Simulation summary

When a Ga atom (bonded to 4 O; to 5 O without the defect; 2.32 Å from the defect) at an O vacancy (charge 0; the missing O was bonded to 3 Ga; nearest metals Ga at 1.4 Å, Ga at 1.6 Å, Ga at 2.3 Å, In at 3.2 Å and In at 3.7 Å) in non-crystalline In-Ga oxide of metal composition In:Ga = 1:2 is calculated with DFT (r2SCAN) (remark: not checked against measurements; a learned potential made the glass; includes a lasting rearrangement of the glass; with the core hole its sign may differ), the initial-state Ga 1s binding-energy shift (relative to its element's mean in the defect-free film) is 0.20 eV and the initial-state Ga 1s binding-energy shift (relative to the same atom without the defect) is 0.33 eV.

We ran DFT (r2SCAN) on a Ga atom (bonded to 4 O; 2.95 Å from the defect) at an O vacancy holding two H (charge 0; as two H on metals; the missing O was bonded to 2 In and 1 Ga; nearest metals Ga at 1.7 Å, In at 2.2 Å, In at 2.2 Å, In at 3.6 Å and Ga at 3.7 Å) in non-crystalline In-Ga oxide of metal composition In:Ga = 1:1 (remark: not checked against measurements; a learned potential made the glass; with the core hole its sign may differ) and found that its initial-state Ga 1s binding-energy shift (relative to its element's mean in the defect-free film) is 0.26 eV and its initial-state Ga 1s binding-energy shift (relative to the same atom without the defect) is 0.05 eV.

We ran DFT (r2SCAN) on a Ga atom (bonded to 4 O; 3.39 Å from the defect) at an O vacancy (charge 0; the missing O was bonded to 1 Ga and 3 Zn; nearest metals Zn at 1.6 Å, Ga at 1.7 Å, Zn at 2.3 Å, Zn at 2.5 Å and In at 3.2 Å) in a-In–Ga–Zn–O with cation ratio In:Ga:Zn = 3:2:1 (remark: not checked against measurements; a learned potential made the glass; with the core hole its sign may differ) and found that its initial-state Ga 1s binding-energy shift (relative to its element's mean in the defect-free film) is -0.09 eV and its initial-state Ga 1s binding-energy shift (relative to the same atom without the defect) is 0.19 eV.

When a Ga atom (bonded to 4 O; 2.54 Å from the defect) at an O vacancy (charge +2; the missing O was bonded to 2 Ga and 1 Zn; nearest metals Ga at 2.1 Å, Zn at 2.1 Å, Ga at 2.5 Å, Zn at 2.8 Å and Ga at 3.1 Å) in non-crystalline Ga-Zn oxide of metal composition Ga:Zn = 2:1 is calculated with DFT (r2SCAN) (remark: not checked against measurements; a learned potential made the glass; includes a lasting rearrangement of the glass; without the cell's charged background, about 0.2 eV higher per unit of positive charge; with the core hole its sign may differ), the initial-state Ga 1s binding-energy shift (relative to its element's mean in the defect-free film) is 0.15 eV and the initial-state Ga 1s binding-energy shift (relative to the same atom without the defect) is -0.19 eV.